DFT results

PrBi2O4I (P4/mmm), neutral O vacancy, 32-atom cell, from the pure elements / r2SCAN (remark: doubtful: it includes the strain energy of another functional's geometry) / E_f: 4.07 eV
ordered Ga0.75Al0.25Se0.625S0.375 (P3m1), neutral Se-site vacancy (VSe) (site 4 of 5), 48-atom supercell, elemental reference states / HSE06+D3(BJ) (remark: doubtful: it includes the strain energy of another functional's geometry) / E_f: 3.20 eV
Hf3Zr3CN5 (Pmm2), neutral Hf-site vacancy (VHf) (site 2 of 3), 24-atom supercell, elemental reference states / HSE06 (remark: doubtful: it includes the strain energy of another functional's geometry) / E_f: 4.19 eV
In3AlAs4 (Amm2), neutral In vacancy (site 2 of 2), 32-atom cell, from the pure elements / LDA (remark: doubtful: it includes the strain energy of another functional's geometry) / E_f: 3.44 eV
MgSc3Au2 (P4/mmm), neutral Sc-site vacancy (VSc) (13-fold site), 54-atom supercell, elemental reference states / SevenNet-0 (machine-learned potential) / E_f: 1.35 eV
VCoSi (R-3m), neutral H interstitial defect (H_i), 24-atom supercell, elemental reference states / r²SCAN+rVV10 / E_f: 0.08 eV
ScInGaN3 (C2), neutral In-site vacancy (VIn) (site 1 of 2), 36-atom supercell, elemental reference states / PBEsol (remark: doubtful) / E_f: 4.57 eV
Y2Ir3AuSi4 (C222), neutral Au-site vacancy (VAu), 40-atom supercell, elemental reference states / PBEsol / E_f: 0.83 eV
Hf2Ti4In3 (C2/m), neutral Hf on the Ti site (HfTi) (next to 1 Hf, 6 In and 5 Ti), 27-atom supercell, elemental reference states / PBEsol / E_f: -0.01 eV
ordered GaSe0.5S0.5 (R3m), neutral Se on the Ga site (SeGa) (next to 1 Ga and 3 Se), 28-atom supercell, elemental reference states / PET-OMat-S+D3(BJ) (machine-learned potential) / E_f: 2.76 eV
Hf3Au5 (P4/mmm), neutral Au-site vacancy (VAu) (site 3 of 3), 32-atom host supercell, Au-rich regime / PBEsol / E_f: 1.74 eV
Sc2IrInO8 (Cmmm), neutral Sc vacancy, 24-atom cell, from the pure elements / r2SCAN / E_f: 13.70 eV
Al7As4Sb3 (Imm2), neutral Al on the As site (AlAs) (site 2 of 2), 28-atom supercell, elemental reference states / r2SCAN (remark: doubtful) / E_f: 3.73 eV
MgCo6SbAs3 (P-6m2), neutral Mg on the Co site (MgCo) (4-fold site), 33-atom supercell, elemental reference states / r²SCAN+rVV10 (remark: doubtful: it includes the strain energy of another functional's geometry) / E_f: 0.72 eV
Zr3Rh2AuAl3 (P-62m), neutral Au-on-Zr antisite, 27-atom cell, from the pure elements / PBEsol / E_f: 1.58 eV
Pd13Ag3 (Amm2), neutral Pd-site vacancy (VPd) (site 4 of 7), 32-atom host supercell, Pd-rich regime / HSE06 (remark: doubtful: it includes the strain energy of another functional's geometry) / E_f: 1.15 eV
Ca3TaO6 (R-3), neutral O vacancy (site 1 of 2), 40-atom cell, from the pure elements / PBEsol / E_f: -0.37 eV
Rh3Ge2 (P-3m1), neutral H interstitial defect (H_i), 30-atom host supercell, Ge-rich regime / r²SCAN+SOC (remark: doubtful: it includes the strain energy of another functional's geometry) / E_f: 0.50 eV
ordered Ba2AuAs0.5P0.5 (P2/m), neutral As-site vacancy (VAs), 32-atom supercell, elemental reference states / r²SCAN+D3(BJ)-ATM / E_f: 2.78 eV
MgScCrS4 (Imma), neutral Sc on the Mg site (ScMg), 28-atom supercell, elemental reference states / PBEsol / E_f: -0.53 eV
Ta2Mo2CN3 (P3m1), neutral Mo-site vacancy (VMo) (next to 6 N), 32-atom supercell, elemental reference states / PBEsol / E_f: 2.01 eV
ordered CuIn0.5Al0.5S0.5Se1.5 (P1), neutral S-site vacancy (VS), 40-atom supercell, elemental reference states / PET-OMat-S (machine-learned potential) / E_f: 2.66 eV
TiNbV (P4/nmm), neutral vanadium-site vacancy (v_V), 24-atom supercell, elemental reference states / r2SCAN / E_f: 2.43 eV
CdHg3Zn2S6 (P3m1), neutral S on the Hg site (SHg) (site 3 of 3), 36-atom supercell, elemental reference states / optB88-vdW (remark: doubtful: it includes the strain energy of another functional's geometry) / E_f: 1.72 eV